DFT results

freestanding GaN thin film with (0001) orientation and 6 cation layers derived from the wurtzite structure (P63mc), 2×2 surface unit cell (35 Å²) with 2 each of NH2⁻ and H⁺ adsorbed on the positive and negative sides, respectively
functional: r2SCAN+rVV10
remark: not checked against measurements; includes the effect of the field from its faces' net charge
excess stress per face along the cell's 6.37 Å edge (positive if tensile): -2.36 N/m
excess stress per face perpendicular to the cell's 6.37 Å edge (positive if tensile): -1.71 N/m
magnitude of the shear excess stress per face along the cell's 6.37 Å edge: 0.51 N/m